compound; theory; remark; work per unit area to separate the interface into two free surfaces [J m⁻²]
Ti₅Si₄ (101) [P4₁2₁2]/Ba₂ZrS₄ (001) [I4/mmm], coincidence cell 2; r2SCAN+rVV10; this method failed a lab check: work of separation; 1.29